First-principles data

Q: What does DFT-HSE06 give for Al₃Si (Pm3̄m, #221)?
A: The B (HSE06) is 83 GPa.

Task: estimate the DFT-r2SCAN result for HfCuGeAs (P4/nmm, #129).
Answer: formation energy from the elements -0.57 eV per atom

Task: estimate the r²SCAN+rVV10 result for Dy₄S₃ (R3̄m, #166).
Answer: formation energy from the elements -1.97 eV per atom

Task: estimate the DFT-r2SCAN result for VFe₆Ge (R3m, #160).
Answer: crystallographic density Dx 7.86 g cm⁻³, decomposition energy ΔEd (compound minus competing phases) 31 meV/atom, cohesive energy 4.65 eV per atom and N(EF) 0.55 per eV per atom